Experiment gives ZrTiO4 (orthorhombic, Pbcn) a density of 5.06 g/cm³. With r²SCAN+rVV10, we obtain for ZrTiO4 (P2/c) (no spin) a mass density of 5.34 g/cm^3 and an atomization energy per atom of 7.29 eV per atom. With DFT-r2SCAN, we obtain for Mg3PdAl4(HPO4)4(PO4)4·8H2O (P1, no. 1) a mass density of 2.61 g/cm^3, a ΔE vs. competing phases of 21 meV atom⁻¹ and an atomization energy per atom of 4.81 eV per atom. With DFT-r2SCAN, we obtain for the Mg-Zr compound Mg5Zr3 (P4/mmm, no. 123) a mass density of 3.62 g/cm^3, a ΔE vs. competing phases of 19 meV atom⁻¹, an atomization energy per atom of 3.20 eV per atom and a density of states at the Fermi energy of 0.48 per eV per atom. With DFT-r2SCAN, we obtain for SrNi2Ge2 (strontium nickel germanide) (I4/mmm, no. 139) a mass density of 6.52 g/cm^3, a ΔE vs. competing phases of -16 meV atom⁻¹, an atomization energy per atom of 4.29 eV per atom and a density of states at the Fermi energy of 0.59 per eV per atom. With DFT-r2SCAN, we obtain for Th3Pd2Ge4 (thorium palladium germanide) (C2/m, no. 12) a mass density of 10.06 g/cm^3, a ΔE vs. competing phases of -26 meV atom⁻¹, an atomization energy per atom of 5.53 eV per atom and a density of states at the Fermi energy of 0.38 per eV per atom. Calculations on the Zr-Zn compound Zr5Zn39 (C2/m, no. 12) with DFT-r2SCAN yield a mass density of 7.56 g/cm^3, a ΔE vs. competing phases of -6 meV atom⁻¹, an atomization energy per atom of 2.15 eV per atom and a density of states at the Fermi energy of 0.28 per eV per atom. With r²SCAN+rVV10, we obtain for AgSb4Se7 (P-3m1, no. 164) a mass density of 6.15 g/cm^3, a ΔE vs. competing phases of 8 meV atom⁻¹, an atomization energy per atom of 3.02 eV per atom and a density of states at the Fermi energy of 0.30 per eV per atom. With r²SCAN+rVV10, we obtain for RhCd12As23 (P1) a mass density of 5.98 g/cm^3, a ΔE vs. competing phases of 87 meV atom⁻¹ and an atomization energy per atom of 2.65 eV per atom. With DFT-r2SCAN, we obtain for Ag6(TeO6)(O2) (R-3, no. 148) a mass density of 7.20 g/cm^3, a ΔE vs. competing phases of 42 meV atom⁻¹ and an atomization energy per atom of 3.19 eV per atom. Calculations on Sc2InTe (scandium indium telluride) (P63/mmc, no. 194) with r²SCAN+rVV10 yield a mass density of 5.48 g/cm^3, a ΔE vs. competing phases of 152 meV atom⁻¹, an atomization energy per atom of 4.21 eV per atom and a density of states at the Fermi energy of 0.67 per eV per atom. With DFT-r2SCAN, we obtain for YNiGe (yttrium nickel germanide) (Pnma, no. 62) a mass density of 6.92 g/cm^3, a ΔE vs. competing phases of -35 meV atom⁻¹, an atomization energy per atom of 5.05 eV per atom and a density of states at the Fermi energy of 0.54 per eV per atom. With DFT-r2SCAN, we obtain for the Nb-Ga compound NbGa3 (Pm-3m, no. 221) a mass density of 7.90 g/cm^3, a ΔE vs. competing phases of 231 meV atom⁻¹, an atomization energy per atom of 3.85 eV per atom and a density of states at the Fermi energy of 0.64 per eV per atom.